compound	symmetry	case	functional	remark	²⁹Si a_iso [MHz]	anisotropic HF interaction constant b for ²⁹Si (defined by A∥ = a + 2b) [MHz]
4H-silicon carbide	-	silicon on the carbon site adjacent to a vanadium dopant on a silicon site, 4H polytype, charge 0, spin 1/2, on the quasi-cubic site of C and the quasi-cubic site of Si, about C1 symmetry, nucleus: Si with 3 C at 1.88 to 1.89 Å and 1 Si at 2.19 Å, 3.77 Å from the atom with the most spin	DD-PBE0 on HSE06 geometries	the isotropic part lacks core polarization	-17.5	-1.58
zircon-type hafnium silicate	-	cobalt dopant on a hafnium site (CoHf), charge 0, spin 5/2, about Cs symmetry, nucleus: Si with 4 O at 1.58 to 1.66 Å, 3.3 Å from the atom with the most spin	r2SCAN on HSE06 geometries	the isotropic part lacks core polarization	5.54	-0.28
beta-silicon nitride	-	hafnium–vacancy defect pair (HfSi–VN), charge 0, spin 1/2, on the N site with 3 Si at a mean 1.73 Å, about Cs symmetry, nucleus: Si with 3 N at 1.72 to 1.79 Å, 2.66 Å from the atom with the most spin	DD-PBE0 on HSE06 geometries	the isotropic part lacks core polarization	-317	-25.1
diamond cubic silicon	Fd-3m	substitutional chlorine (ClSi), charge 0, spin 1/2, about C1 symmetry, nucleus: Si with 4 Si at 2.35 to 2.36 Å, 3.63 Å from the atom with the most spin	r2SCAN on HSE06 geometries	may be spin-contaminated; the isotropic part lacks core polarization	-41.3	-3.35
h-boron nitride	P63/mmc	silicon–hydrogen defect pair (Si_B–H_i), at the measured lattice, charge +1, spin 1/2, about Cs symmetry, nucleus: Si with 3 N at 1.69 to 1.80 Å, part of the defect and with the most spin	PBEsol on HSE06 geometries	this charge is never the stable one; the isotropic part lacks core polarization	-925	-58.3
zirconium silicate	I41/amd	lanthanum dopant on a zirconium site (LaZr), charge 0, spin 1/2, about C1 symmetry, nucleus: Si with 4 O at 1.59 to 1.65 Å, 1.65 Å from the atom with the most spin	HSE06 hybrid DFT	the defect's images may have set the spin's place; the isotropic part lacks core polarization	24.9	-0.93
alpha-quartz SiO2	P3221	Ge on Si's site next to interstitial Cu, charge +2, spin 1/2, about C1 symmetry, nucleus: Si with 4 O at 1.57 to 1.69 Å, 2.75 Å from the atom with the most spin	r2SCAN on HSE06 geometries	the isotropic part lacks core polarization	4.77	-0.46
zinc blende SiGe	-	manganese dopant on a silicon site (MnSi), an ordered alloy, charge 0, spin 3/2, about C3v symmetry, nucleus: Si with 4 Ge at 2.40 Å, 7.84 Å from the atom with the most spin, mean of 6 alike	DD-PBE0 on HSE06 geometries	may be spin-contaminated; sensitive to the k-mesh; the isotropic part lacks core polarization	0.76	0.50
polar orthorhombic hafnium oxide	Pca21	silicon–vacancy defect pair (SiHf–VO), charge -1, spin 1/2, on the O site with 3 Hf at a mean 2.10 Å, about C1 symmetry, nucleus: Si with 2 O at 1.74 to 1.75 Å, part of the defect and with the most spin	PBEsol on HSE06 geometries	the electron may be partly the host's own; the isotropic part lacks core polarization	-622	-52.3
HZO	Pc	nitrogen–silicon defect pair (NO–SiHf), polar orthorhombic phase, Hf and Zr in alternate (001) planes, charge +2, spin 1/2, on the O site with 2 Hf and 2 Zr at a mean 2.19 Å, about C1 symmetry, nucleus: Si with 3 O at 1.64 to 1.66 Å and 1 N at 1.81 Å, part of the defect, 1.81 Å from the atom with the most spin	PBEsol on HSE06 geometries	the isotropic part lacks core polarization	22.0	0.65